DFT (PBE) predicts that the (100) surface of MoFeP (Pnma) (11.7 Å film) (remark: doubtful: it includes the strain energy of another functional's geometry) has a surface energy of 3.01 J/m2.